| crystal | case | functional | remark | ε(+1/0) − E_VBM, a-Hf0.5Zr0.5O2 [eV] |
|---|---|---|---|---|
| hydrogen interstitial near the heterointerface of an amorphous Hf0.5Zr0.5O2 film on amorphous SiO2 | 4.5 Å into the amorphous Hf0.5Zr0.5O2 from interface 1, bonded to 1 O at charge +2, bonded to 1 Hf + 1 Zr at charge -2 | r2SCAN | one site in one model; one charge is only metastable; the glass itself may hold the carrier; the H stays a proton, with its electrons on the stack's own atoms; the same calculation in HSE06 missed its lab check | 4.49 |